DFT results

With r²SCAN, we obtain for Pt substituting for Si in MgSiO3 post-perovskite [Cmcm] (16.7% Pt) a calculated largest energy gap near the Fermi level of 2.814 eV and a calculated electronic gap between occupied and empty levels of 2.814 eV. As measured, undoped MgSiO3 (enstatite, Pbca) has a band gap of 8.8 eV (300 K, normal-incidence specular reflectance).
Calculations on Pb substituting for Nb in Mg4ZrNb3N8 [R-3m] (1 in 6) with r2SCAN+SOC (remark: doubtful: it includes the strain energy of another functional's geometry) yield a substitutional energy of 6.66 eV.
Calculations on Ru-site vanadium in B2 RuAl (1 in 16) with GGA-PBEsol yield a substitutional energy of 0.63 eV.
With GGA-PBEsol, we obtain for an ordered GaAs$_{0.8}$Sb$_{0.2}$(100) slab [#119] (6.1 Å film) a surface energy σ of 0.69 J m⁻².
Calculations on SiC [#136] with GFN1-xTB (tight binding) yield an average electron effective mass of 0.51 m₀. In the lab, SiC (α, P63mc) shows an electron mass of 0.6 m_e (averaged effective mass).
With GGA-PBEsol, we obtain for Y3Sb2S [P-3m1] a DOS within ~0.2 eV of E$_F$ of 0.287 states/eV per atom, a Hill-averaged shear modulus G$_H$ of 43.88 GPa, a Hill-averaged Young's modulus of 110.0 GPa, a C$_{11}$ of 125.1 GPa, a C$_{12}$ of 38.10 GPa and a C$_{13}$ of 56.85 GPa.
Calculations on an Ag$_5$Al$_3$(11-20) slab [#160] (4.4 Å film) with r²SCAN yield a DOS within ~0.2 eV of E$_F$ of 0.470 states/eV per atom.
With r²SCAN, we obtain for ordered PbSn$_2$S$_{1.5}$Se$_{1.5}$ [#10] a calculated band-gap energy of 0.00 eV.